Computed values

We ran r²SCAN with hybrid band edges on the amorphous Ga0.9Si0.1O1.55–GaN interface (remark: a learned potential made the glass) and found that its valence-edge offset (barrier for holes) is 1.359 eV. We ran r²SCAN+rVV10 on R-3m Sb(01-15) on R3c ZnSnO3(11-20) (remark: this method failed a lab check: work of separation) and found that its interfacial work of separation is 0.60 J/m2. When VIr3(110) [Pm-3m] on a SnO2(100) [P4_2/mnm] substrate is calculated with r²SCAN+rVV10 with HSE06 band edges (remark: this method failed a lab check: a barrier's change between two metals on one substrate), the n-SBH is -0.18 eV and the p-SBH is 3.03 eV. When KLaTe2(10-11) [R-3m] grown on LiTaO3(11-20) [R3c] is calculated with r²SCAN+rVV10, the interfacial work of separation is 0.96 J/m2, the minimum distance across the interface d_min is 2.29 Å and the interfacial dipole energy is -0.11 eV. When a largely disordered Cd3Ni gate on amorphous ZrO2, with 4.5 interfacial O atoms per nm² is calculated with r2SCAN meta-GGA (remark: a learned potential made the glass; this method failed its lab check), the effective workfunction Φ_eff is 4.613 eV. When ZrRh3/Si(111) is calculated with r²SCAN with HSE06 band edges (remark: this method failed its lab check), the n-SBH is 0.62 eV and the p-SBH is 0.50 eV. We ran r²SCAN+rVV10 on PaN(111) [Fm-3m] grown on Fe(111) [Im-3m] and found that its interfacial work of separation is 4.50 J/m2, its minimum distance across the interface d_min is 2.09 Å and its work function of PaN minus that of Fe is -0.57 eV. When DyH2(111) [Fm-3m] grown on RbYS2(10-14) [R-3m] is calculated with r²SCAN+rVV10, the minimum distance across the interface d_min is 2.15 Å and the interfacial dipole energy is 0.75 eV. We ran r²SCAN+rVV10 on MgGeN2(010) [Pna2_1] grown on Na2Te(110) [Fm-3m] and found that its interfacial work of separation is 0.56 J/m2, its minimum distance across the interface d_min is 2.44 Å and its interfacial dipole energy is 0.09 eV. When Nb3S4(10-10) [P6_3/m] grown on HfS2(0001) [P-3m1] is calculated with r²SCAN+rVV10 (remark: this method failed a lab check: work of separation), the interfacial work of separation is 0.96 J/m2. We ran r²SCAN with HSE06 band edges on VH2/GaAs(110) (remark: this method failed its lab check) and found that its n-SBH is 0.21 eV and its p-SBH is 1.01 eV. When Ti3InN(100) [Pm-3m] grown on MoTe2(001) [P2_1/m] is calculated with r²SCAN+rVV10, the interfacial work of separation is 1.23 J/m2, the minimum distance across the interface d_min is 2.70 Å and the work function of Ti3InN minus that of MoTe2 is -1.04 eV. When the LiYF4(112)/Rh(111) interface is calculated with r²SCAN+rVV10 with HSE06 band edges, the n-SBH is 4.56 eV. We ran r²SCAN+rVV10 with HSE06 band edges on the Nb2O5(111)/In(101) interface and found that its n-SBH is 0.46 eV. We ran r2SCAN meta-GGA on C49-TiSi2 on Si(001), with segregated Pd and found that its interfacial energy per unit area (γ_int) is 1.33 J/m2. When Ni2Si(001) [Pnma] grown on GaSe(0001) [P-6m2] is calculated with r²SCAN+rVV10 (remark: this method failed a lab check: work of separation), the interfacial work of separation is 0.67 J/m2. We ran r2SCAN meta-GGA on V3Ge/ZnO(10-10) and found that its interfacial energy per unit area (γ_int) is -0.40 J/m2. When the Ta2C(0001)/CuAu(101) interface is calculated with r²SCAN+rVV10, the interfacial work of separation is 4.19 J/m2, the effective work of adhesion min(W_sep, 2γ_metal) is 2.81 J/m2, the equilibrium contact angle is 0 ° and the film–substrate separation is 2.20 Å. We ran r²SCAN+rVV10 on Au(111) [Fm-3m] grown on In2Ge2O7(010) [C2/m] (remark: this method failed a lab check: work of separation) and found that its interfacial work of separation is 1.04 J/m2. We ran r²SCAN+rVV10 on the 1L InSe/Ru(10-10) interface (remark: the sheet didn't stay whole) and found that its work per unit area to rigidly separate the interface is 3.869 J/m2, its vertical separation d_z at the interface is 1.838 Å, its work function Φ of the contact is 4.856 eV and its vacuum-level shift ΔE_vac upon sheet adsorption is 0.350 eV. When the Al0.1875Ga0.8125As0.3125P0.6875/GaP interface grown on GaP(001) is calculated with HSE06 with spin–orbit coupling, the conduction-band offset (GaP minus Al0.1875Ga0.8125As0.3125P0.6875) is 0.105 eV, the valence-band offset (Al0.1875Ga0.8125As0.3125P0.6875 minus GaP) is 0.154 eV, the calculated band gap of Al0.1875Ga0.8125As0.3125P0.6875 is 1.959 eV and the calculated band gap of GaP is 2.218 eV. We ran r²SCAN+rVV10 with HSE06 band edges on Sr2Nb5O9(001) [P4/mmm] on a GeO2(100) [P4_2/mnm] substrate (remark: this method failed a lab check: a barrier's change between two metals on one substrate) and found that its n-SBH is 0.68 eV and its p-SBH is 3.07 eV. We ran r²SCAN+rVV10 with HSE06 band edges on Pnnm Ti2Se(100) on Pca21 HfO2(100) (remark: this method failed a lab check: a barrier's change between two metals on one substrate) and found that its n-SBH is 1.31 eV and its p-SBH is 4.73 eV. When a CuBr(110) [F-43m]/AlAs(110) [F-43m] stack is calculated with HSE06 hybrid DFT (remark: not checked against measurements), the valence-band offset (CuBr minus AlAs) is -0.31 eV and the conduction-band offset (CuBr minus AlAs) is -0.11 eV.